HfTa5N6 [P-3m1], C substituting for N (site 3 of 3), 1 in 24; DFT (r2SCAN); density of states N(E) averaged over approximately E$_{F}$ ± 0.4 eV 0.305 states/eV per atom
triclinic silver(II) triflate [P-1, No. 2]; rVV10; density of states N(E) averaged over approximately E$_{F}$ ± 0.4 eV 0.157 states/eV per atom
tetragonal Pd$_{2}$AgTe$_{4}$ [I4$_{1}$/amd, No. 141], substitutional Cl on the Te site (Cl$_{Te}$), 1 of 16 replaced; r2SCAN+SOC; density of states N(E) averaged over approximately E$_{F}$ ± 0.4 eV 0.537 states/eV per atom
cubic Cr$_{3}$Co [Pm-3n, No. 223]; DFT (PBEsol); density of states N(E) averaged over approximately E$_{F}$ ± 0.4 eV 1.354 states/eV per atom; electron spin polarization in an energy window around E$_{F}$ -2.07 %; highest spin magnetic moment among all atomic sites 0.686 μ_B
tetragonal TiMoC [I4$_{1}$md, No. 109], substitutional W on the Mo site (W$_{Mo}$), 1 of 10 replaced; r2SCAN+D3(BJ)-ATM; density of states N(E) averaged over approximately E$_{F}$ ± 0.4 eV 0.609 states/eV per atom
tetragonal cobalt distannide [I4/mcm, No. 140], substitutional Ta on the Sn site (Ta$_{Sn}$), 1 of 16 replaced; DFT (r2SCAN); density of states N(E) averaged over approximately E$_{F}$ ± 0.4 eV 0.504 states/eV per atom
orthorhombic V$_{12}$SnGe$_{3}$ [Pmmm, No. 47], substitutional Al on the Ge site (Al$_{Ge}$) (site 2 of 2), 1 of 6 replaced; DFT (PBEsol); density of states N(E) averaged over approximately E$_{F}$ ± 0.4 eV 1.248 states/eV per atom
orthorhombic ZrTiTa$_{2}$Si$_{8}$ [Pmm2, No. 25]; HISS; density of states N(E) averaged over approximately E$_{F}$ ± 0.4 eV 0.306 states/eV per atom
Sc2Hf2N3 [P-1], neutral C interstitial, 28-atom cell; DFT (PBEsol); density of states N(E) averaged over approximately E$_{F}$ ± 0.4 eV 0.278 states/eV per atom
pyrochlore Y$_{2}$V$_{2}$O$_{7}$, substitutional Li on the vanadium site (Li$_{V}$), 1 of 8 replaced; DFT (PBEsol); density of states N(E) averaged over approximately E$_{F}$ ± 0.4 eV 0.317 states/eV per atom; electron spin polarization in an energy window around E$_{F}$ 82.73 %; total spin magnetic moment of the cell 4 μ_B; highest spin magnetic moment among all atomic sites 0.670 μ_B
Co2Ni4Al9 [R3]; optB88-vdW; density of states N(E) averaged over approximately E$_{F}$ ± 0.4 eV 0.438 states/eV per atom
TaRu3Al2 [P4/mmm]; DFT (r2SCAN); density of states N(E) averaged over approximately E$_{F}$ ± 0.4 eV 0.375 states/eV per atom
Ti3TaPt2Al6 [Imm2]; HISS; density of states N(E) averaged over approximately E$_{F}$ ± 0.4 eV 0.387 states/eV per atom
perovskite LiNiH$_{3}$, neutral vacancy on the H sublattice (V$_{H}$), supercell of 40 atoms; DFT-LDA (remark: doubtful); density of states N(E) averaged over approximately E$_{F}$ ± 0.4 eV 0.166 states/eV per atom
rhombohedral Sc$_{2}$FeCo$_{3}$ [R-3m, No. 166], substitutional Ni on the Fe site (Ni$_{Fe}$), 1 of 4 replaced; r2SCAN+rVV10; density of states N(E) averaged over approximately E$_{F}$ ± 0.4 eV 0.755 states/eV per atom; electron spin polarization in an energy window around E$_{F}$ -45.35 %; total spin magnetic moment of the cell 18.52 μ_B; highest spin magnetic moment among all atomic sites 2.587 μ_B
HfIrGe [Pnma]; optB88-vdW; density of states N(E) averaged over approximately E$_{F}$ ± 0.4 eV 0.531 states/eV per atom